Computed values

LaPd2Sn2 in P4/nmm by r²SCAN → C_abs/V of a small sphere in water (400–700 nm) 24 μm²/μm³, C_abs/V of a small sphere in water (700–1350 nm) 7.2 μm²/μm³
Ir4Sr2GeAs3 in No. 115 by r²SCAN → C_abs/V of a small sphere in water (400–700 nm) 22 μm²/μm³, C_abs/V of a small sphere in water (700–1350 nm) 6.0 μm²/μm³
Pd8La2P in No. 38 by r²SCAN → C_abs/V of a small sphere in water (400–700 nm) 16 μm²/μm³, C_abs/V of a small sphere in water (700–1350 nm) 4.6 μm²/μm³
Ga2ZnCa3 in No. 65 by r²SCAN → C_abs/V of a small sphere in water (400–700 nm) 27 μm²/μm³, C_abs/V of a small sphere in water (700–1350 nm) 6.4 μm²/μm³
CuY2Sb4 in No. 115 by r2SCAN+rVV10 → C_abs/V of a small sphere in water (400–700 nm) 17 μm²/μm³, C_abs/V of a small sphere in water (700–1350 nm) 5.8 μm²/μm³
AlIn2Pd5 in No. 55 by r²SCAN → C_abs/V of a small sphere in water (400–700 nm) 24 μm²/μm³, C_abs/V of a small sphere in water (700–1350 nm) 4.1 μm²/μm³
SrCu2Ga2Al in Cmcm by r²SCAN → C_abs/V of a small sphere in water (400–700 nm) 12 μm²/μm³, C_abs/V of a small sphere in water (700–1350 nm) 3.6 μm²/μm³
ZnCo2V2 in No. 127 by r²SCAN → C_abs/V of a small sphere in water (400–700 nm) 8.8 μm²/μm³, C_abs/V of a small sphere in water (700–1350 nm) 2.9 μm²/μm³